Simulation summary

Mo$_{2}$Ni$_{6}$P$_{3}$ [#59], r2SCAN cell and atomic positions, with b > c > a
functional: LAK
product ρλ of resistivity and mean free path (constant mean free path, along a): 17.1 ×10⁻¹⁶ Ω m²
product ρλ of resistivity and mean free path (constant mean free path, along b): 29.0 ×10⁻¹⁶ Ω m²
product ρλ of resistivity and mean free path (constant mean free path, along c): 24.0 ×10⁻¹⁶ Ω m²
product ρλ of resistivity and mean free path (constant mean free path, from the conductivity's mean over directions): 22.3 ×10⁻¹⁶ Ω m²

AlEt3 adsorbed on bare Cu2O(111), non-dissociative adsorption, θ = 0.81 nm⁻²
functional: HSE06-D3//r²SCAN+rVV10
remark: not checked against measurements; distant slab atoms move, so it may depend on the cell's size; counts from the monomer, though the vapour can be largely dimers; the surface is metastable, as it has a lower form; at best metastable, as a reacted form is lower in r2SCAN+rVV10
adsorption energy (negative if bound): -3.35 eV

H_i in a-InGaZnO$_{4}$ (quench rate 270 K/ps), averaged over O sites with 1 In + 2 Ga neighbours
functional: DFT-r2SCAN
remark: a learned potential made the glass; not checked against measurements
energy relative to the average O site (charge +1): 0.15 eV

2×1-reconstructed Si(100) slab with both atoms of every dimer singly H-terminated, N atom (in C12H30HfN3; bonded to 2 C and Hf; one of 3 alike) of the adsorbed product of the step Si-H* + Hf(NEt2)4 → Si-Hf(NEt2)3* + HNEt2, adsorption density 0.85 nm⁻²
functional: PBEsol ΔSCF on r²SCAN+rVV10 geometries
remark: its lab check passed, but had no case like this; the product may have lower forms
core-level N 1s binding energy (from the vacuum level of the adsorbate-free surface, calibrated to one measured line): 402.79 eV

gas-phase reaction Ag(hfac)(C2Me2) → Ag(hfac) + butyne, C2Me2: 2-butyne, butyne: 2-butyne, hfac: hexafluoroacetylacetonato
functional: CCSD(T)//PBE0-D3(BJ)
remark: not checked against measurements
bond dissociation enthalpy at 298 K: 115.4 kJ/mol

amorphous SiO2 with 4.1 OH per nm², intact adsorbed BF3, coverage 0.69 per nm²
functional: r²SCAN on r²SCAN+rVV10 geometries
remark: one small patch, and a learned potential made the glass; the surface is metastable, as it has a lower form; at best metastable, as a reacted form is lower
shift of the vacuum level by the adsorbate (relative to the adsorbate-free surface): 0.55 eV

reaction CHCHCHCHCH* + O* → CHCHCHCHC* + OH* on the Ru(0001) surface
functional: optB88-vdW//rev-vdW-DF2
remark: the same calculation in rev-vdW-DF2 missed its lab check
activation barrier from the separately adsorbed reactants: 1.41 eV

Pt in place of one Pd atom in the top plane of the Pd(100) surface
functional: BEEF-vdW on rescaled rev-vdW-DF2 geometries
remark: the same calculation in rev-vdW-DF2 missed its lab check on pure metals
substitution energy (Pt taken from solid Pt, Pd returned to solid Pd): 0.13 eV
segregation energy (from the like site 3.9 Å deep, negative if this site is favored): 0.20 eV

the 180° domain wall on (21-30) in wurtzite InN, an IDB* with a kink every 2½ cells, whose step moves those kinks, at -4% biaxial strain across the polar axis
functional: DFT-PBEsol
remark: not checked against measurements; one structure has almost no gap
wall energy: 289 mJ/m²
barrier for the whole wall to move one step: 209.5 mJ/m²

aqueous reaction between CH$_{3}$C(O)OOH and the [SiH$_{2}$(OH)(BH$_{3}$)]⁻ anion yielding CH$_{3}$COOH and [SiH$_{2}$(OH)(OBH$_{3}$)]⁻, 1 molar in pure water, molecules treated as undissociated, explicit solvent omitted
functional: ωB97M-V/C-PCM//B3LYP-D4
remark: checked against only a few measurements
Gibbs energy of reaction at 25 °C: -477.0 kJ/mol

dissociation of adsorbed SiF2I2 into adsorbed SiFI2 and an adsorbed F atom on Si-terminated MnP-type RhSi(011) (axes b < a < c)
functional: harmonic transition-state theory on optB88-vdW//rev-vdW-DF2
remark: the same calculation in rev-vdW-DF2 missed its lab check on barriers; the path may rise further; only an estimate, as no saddle converged; further bonds break past the saddle
log10 of the forward rate constant in s⁻¹ (200 °C): 10.6
log10 of the forward rate constant in s⁻¹ (300 °C): 10.9
log10 of the forward rate constant in s⁻¹ (400 °C): 11.0
log10 of the backward rate constant in s⁻¹ (300 °C, per site at unit coverages): -1.2
log10 of the reaction probability per collision from the gas (300 °C): -0.2

Al vacancy on the Al/Au-terminated (10-1) surface of P21/m AuAl, lowest-energy termination of the ideal cut, indices refer to the β = 92° cell
functional: RPBE + transition-state theory with r²SCAN vibrations
remark: the same calculation in r2SCAN missed its lab check on pure metals' adatoms; a lower path may exist; a lower form of the defect may exist; may depend on the cell's size; this ideal face wouldn't be stable in equilibrium
log10 of the defect's own diffusion coefficient in cm²/s at 300 °C (across [010]): -10.4
log10 of the surface mass-transport diffusivity δD in cm³/s at 100 °C (across [010], stoichiometric crystal): -29.7
log10 of the surface mass-transport diffusivity δD in cm³/s at 300 °C (across [010], stoichiometric crystal): -22.6
log10 of the surface mass-transport diffusivity δD in cm³/s at 400 °C (across [010], stoichiometric crystal): -20.6

CH$_{3}$C(O)$_{2}$CHC(CH$_{3}$)O* → acac* + O* on the Ni(111) surface, acac: acetylacetonate
functional: RPBE//rev-vdW-DF2
activation barrier from the adsorbed reactant: 0.10 eV

outward diffusion of H at the Cu(111) surface, the most weakly bound atom of an adsorbed layer of 9.9 H atoms/nm² (5 per cell), with the others left on the surface, from its most stable site up to 2.15 Å deep to that on the surface, no tunneling
functional: rev-vdW-DF2 + harmonic transition-state theory
remark: not checked against measurements; the saddle leads to a state with another adatom moved
log10 of the rate constant in s⁻¹ (200 °C): 10.0
log10 of the rate constant in s⁻¹ (300 °C): 10.5
log10 of the rate constant in s⁻¹ (400 °C): 10.8

organosilica glass (SiCOH) with Si:CH3 = 3:2 (model composition Si$_{27}$C$_{18}$O$_{45}$H$_{54}$), reaction Si-O + NH3 → Si-NH2 + H-O of one molecule with one Si-O bond, at the saddle point for cleaving one typical 1.63 Å bond of a 148° Si–O–Si bridge, attacked Si center with 3 O and 1 C ligands, leaving O linked to 2 Si
functional: r²SCAN+rVV10
remark: the glass is a bond-switching model
Bader charge of the attacked Si: 3.13 e
Bader charge of the leaving O: -1.56 e
Bader charge of the molecule's N: -1.45 e
Bader charge of the transferred H: 0.56 e

bare β-Si3N4(0001), surface Si atom (bonded to 3 N, and to C of the adsorbate; 0.2 Å below the adsorbate-free surface's top heavy atom; one of 2 alike) beside reacted ZnEt2 (split into C2H5Zn (on N and Si) and C2H5 (on Si)), coverage 0.67 per nm²
functional: PBEsol ΔSCF on r²SCAN+rVV10 geometries
remark: its lab check passed, but had no case like this; the surface is metastable, as it has a lower form; other products may be lower
core-level Si 2p3/2 binding energy (from the vacuum level of the adsorbate-free surface, calibrated to one measured line): 106.06 eV
core-level Si 2p3/2 binding-energy shift (relative to the substrate's own line): -0.67 eV

adsorbate-free Co (0001) facet, C atom (in C4H10Ga; bonded to 3 H and C; one of 2 alike) of reacted GaEt3 (split into C4H10Ga (on Co) and C2H5 (on Co)), adsorption density 1.19 nm⁻²
functional: r²SCAN ΔSCF on r²SCAN+rVV10 geometries
remark: its lab check passed, but had no case like this; other products may be lower
core-level C 1s binding energy (from the Fermi level, calibrated to one measured line): 284.37 eV

α-Al2O3 [R-3c], Cl on O's site next to a vacancy of Al, charge +1, spin 1/2, about C1 symmetry, nucleus: Al with 6 O at 1.80 to 1.98 Å, 1.92 Å from the atom with the most spin
functional: PBEsol on HSE06 geometries
remark: the ground state is unsure
net spin on the atom (in its Voronoi cell): -0.002 electrons

P42/nmc tetragonal Hf$_{0.5}$Zr$_{0.5}$O$_{2}$, Mn on 6.25% of cation sites, compensating O vacancies on 3.12% of O sites, relaxed lattice parameters and positions (zero stress), one Hf$_{15}$Zr$_{15}$Mn$_{2}$O$_{62}$ SQS, no configurational averaging
functional: r²SCAN+rVV10
remark: not checked against measurements
shortest edge of the pseudocubic cell: 5.071 Å
middle edge of the pseudocubic cell: 5.073 Å
longest edge of the pseudocubic cell: 5.157 Å

aluminum nitride, carbon at an interstitial site, +2 charge state, 1 × 10²⁰ defects per cm³, excluding scattering by free carriers, isotropic average
functional: HSE06 (partly with r²SCAN force constants) + T-matrix and Boltzmann transport
remark: the same calculation in r2SCAN missed its lab check on dopants that give free carriers; the defect's scattering is probably a little low; from a small supercell, whose images affect the defect strongly; rough, as a distortion around the defect is nearly unstable
lattice thermal conductivity at 200 K: 132 W/(m K)
lattice thermal conductivity at 400 K: 84.3 W/(m K)
lattice thermal conductivity at 600 K: 63.9 W/(m K)

non-crystalline In-Ga oxide of metal composition In:Ga = 1:5, O atom (bonded to 2 In and 2 Ga at 1.88 to 2.40 Å), no defects, quench #2
functional: HSE06 on r²SCAN geometries
remark: such values missed their lab check; a learned potential made the glass
quadrupole coupling C_Q of ¹⁷O: -4.20 MHz

amorphous HfO$_{2}$ film surface with an areal OH density of 6.7/nm², reaction Hf(NMe2)4 → HfC8H24N4(H)* (in which the surface's O-H bond parts, with what it took from the surface in brackets; Hf(NMe2)4 = tetrakis(dimethylamido)hafnium) at a full inhibitor layer of methanethiol (bound by MeSH + OH* → CH3S* + H2O; 3.3 per nm²), less one molecule per cell,, surface cell area 1.19 nm², p = 10 Pa
functional: transition-state theory on ωB97M-V//r²SCAN+rVV10
remark: not checked against measurements; one patch of a glass that a learned potential made; the product can fall back, so it assumes a further step that takes 1 s; with estimated vibrations
log10 of the net rate per site in s⁻¹, ignoring competing reactions (150 °C): 0.5
log10 of the net rate per site in s⁻¹, ignoring competing reactions (250 °C): -3.6
log10 of the net rate per site in s⁻¹, ignoring competing reactions (350 °C): -6.3

Ba-doped SrTiO$_{3}$ perovskite (3 Ba replacing Sr per 4 f.u.), lowest arrangement found, (001) film at +2% biaxial strain, space group Pmm2
functional: DFT (LDA)
remark: not checked against measurements; for one orientation of the dopants
calculated band gap: 2.15 eV

SiHCl/Mo(110) adsorption system
functional: RPBE//rev-vdW-DF2
remark: the same calculation in rev-vdW-DF2 missed its lab check
formation energy (against SiH4(g), HCl(g) and H2(g)): -2.15 eV

scandium monosilicide [#63], scandium self-interstitial, interstitial void site, not a split interstitial, lowest-energy configuration found
functional: r²SCAN + dilute-defect thermodynamics
remark: not checked against measurements
effective (Arrhenius) formation energy at 300 °C (stoichiometric crystal): 5.76 eV
effective (Arrhenius) formation energy at 300 °C (0.2 at.% excess Sc): 3.65 eV
effective (Arrhenius) formation energy at 300 °C (0.2 at.% excess Si): 7.25 eV

wurtzite AlN with La on 33.3% of the cation sites, (0001) film at -2% biaxial strain, one quasi-random Al32La16N48 cell
functional: DFT (LDA)
remark: not checked against measurements
lattice constant a: 3.280 Å
lattice constant c: 5.443 Å

the reaction Cu(hfac)2(g) + 3 Al(CH3)3(g) → CuAl(s) + 2 Al(hfac)(CH3)2(g) + 5 CH3(g), hfac: hexafluoroacetylacetonate
functional: r²SCAN+rVV10//rev-vdW-DF2
remark: this method missed its lab check, putting depositions too far uphill
electronic reaction energy: 2.73 eV
reaction free energy with each gas at 1 bar (200 °C): 0.57 eV
reaction free energy with each gas at 1 bar (300 °C): 0.19 eV
reaction free energy with each gas at 1 bar (400 °C): -0.18 eV

cleavage of the Sn–O bond by HF in water for the Sn(OH)$_{3}$-OSn(OH)$_{3}$ cluster model of SnO$_{2}$, +2 explicit H₂O, c(etchant) = 1 mol/L, metal first coordinates the entering group, alternative to the most favorable path found
functional: r²SCAN-D4/SMD//B3LYP-D4
remark: this method missed its lab check; the metal has fewer neighbors than in many solids, so may react far more easily than its film; the metal may hold too few waters; ωB97M-V's barriers on metals are below measured ones; forms with a further bridge, which can be much lower, were left out
Gibbs energy barrier at 25 °C (largest rise from the reactants or any minimum reached first): 46.9 kJ/mol

adsorbate-free W (110) facet, Cl atom (in AlCl; bonded to Al) of reacted AlCl3 (split into AlCl (on W) and 2 × Cl (on W)), adsorption density 0.88 nm⁻²
functional: PBEsol ΔSCF on r²SCAN+rVV10 geometries
remark: not checked against measurements; other products may be lower; a charge-transfer final state, so the main line may lie higher
core-level Cl 2p3/2 binding-energy shift (relative to Cl bonded to Al in gaseous AlCl3, after adding the adsorbate-free surface's work function): -2.78 eV

F (interstitial) at the CoSi$_{2}$/3C-SiC coincidence interface ((111)∥(111), both Si-terminated), 1 solute per 1.10 nm², 9:13 surface unit cell match, twist angle 13.9°, SiC strain 1.5% and 1.5%
functional: RPBE
remark: the same calculation in r2SCAN missed its lab check; an idealized interface, with no sites tried inside the SiC; includes a transfer of charge that parted faces wouldn't have
Rice-Wang change in the work of separation per solute atom (negative if embrittling) (solute on the SiC fracture surface): -3.20 eV

rhodium [#225], argon at an interstitial site, in equilibrium with argon at 1 bar, assuming no compound precipitates
functional: RPBE on rescaled r²SCAN geometries
remark: not checked against measurements; the small cell strains the interstitial, raising its energy
log10 of the solubility in Ar atoms per host atom (100 °C): -173.7
log10 of the solubility in Ar atoms per host atom (400 °C): -99.4
log10 of the solubility in Ar atoms per host atom (800 °C): -65.0

monoclinic ZrO$_{2}$, space group P21/c, doped with aluminum (6.25% of cation sites) and containing 1.56% compensating oxygen vacancies, ε$_{xx}$ = ε$_{yy}$ = +2% referred to the polar phase's (001) plane, this phase's own lowest-energy orientation, one SQS realization, Zr$_{30}$Al$_{2}$O$_{63}$
functional: r²SCAN+rVV10
volume per cation site: 34.95 Å³
mean in-plane stress (positive if tensile): 0.6 GPa